The (001) facet of PbZrO$_4$ (lead zirconium oxide) in I4$_1$/a, No. 88 was studied in HSE06, as a correction to r2SCAN+rVV10 (remark: about 0.8 eV less on a face of like energy), where its HSE06 ionisation potential (IP) equals 8.07 eV and its HSE06 electron affinity equals 5.07 eV.
The (0001) surface of ScHCl2 in P63/mmc was studied in HSE06, as a correction to r2SCAN+rVV10, where its HSE06 ionisation potential (IP) equals 7.38 eV and its HSE06 electron affinity equals 3.23 eV.
Within HSE06, as a correction to r2SCAN+U+rVV10, the (121) facet of perovskite yttrium chromite is found to have a HSE06 ionisation potential (IP) of 6.66 eV and an EA (HSE06, most stable surface) of 2.23 eV.
The (100) facet of Hg$_3$OCl$_4$ in P2$_1$3, No. 198 was studied in HSE06, as a correction to r2SCAN+rVV10 (remark: about 0.5 eV more on a face of like energy), where its HSE06 ionisation potential (IP) equals 7.95 eV and its HSE06 electron affinity equals 5.22 eV.
Within HSE06, as a correction to r2SCAN+rVV10, the (0001) surface of Sn2As2Te5 in P-3m1 is found to have a HSE06 ionisation potential (IP) of 4.63 eV and a HSE06 electron affinity of 4.32 eV.
Within HSE06, as a correction to r2SCAN+rVV10, the (001) facet of RbLiSnO$_2$ (rubidium lithium tin oxide) in C2/m, No. 12 is found to have a HSE06 ionisation potential (IP) of 5.56 eV and an EA (HSE06, most stable surface) of 2.70 eV.
Within HSE06, as a correction to r2SCAN+rVV10, the (001) facet of GeAsSe in Pnna, No. 52 is found to have a HSE06 ionisation potential (IP) of 5.89 eV and an EA (HSE06, most stable surface) of 3.91 eV.
Within HSE06, as a correction to r2SCAN+rVV10, the (110) facet of ordered Mg$_{0.5}$Hg$_{0.5}$Te in I-42d, No. 122 is found to have a HSE06 ionisation potential (IP) of 5.82 eV and an EA (HSE06, most stable surface) of 4.19 eV.
Within HSE06, as a correction to r2SCAN+rVV10, the (111) surface of Mg2Si in Fm-3m (atoms: as cut) is found to have a HSE06 ionisation potential (IP) of 3.02 eV and a HSE06 electron affinity of 2.46 eV.
Within HSE06, as a correction to r2SCAN+rVV10, the (100) surface of Pb3GeTe4 in Pm-3m (remark: from the mean of two faces 0.6 eV apart; the crystal distorts in a learned potential) is found to have a HSE06 ionisation potential (IP) of 4.45 eV and a HSE06 electron affinity of 3.86 eV.
Within HSE06, as a correction to r2SCAN+rVV10, the (110) facet of ordered Sn$_{0.5}$Ge$_{0.5}$O$_2$ in Cmmm, No. 65 is found to have a HSE06 ionisation potential (IP) of 9.11 eV and an EA (HSE06, most stable surface) of 6.48 eV.
The (010) surface of orthorhombic ZnGeN2 in Pna21 (atoms: as cut) was studied in HSE06, as a correction to r2SCAN+rVV10, where its HSE06 ionisation potential (IP) equals 6.40 eV and its HSE06 electron affinity equals 3.10 eV.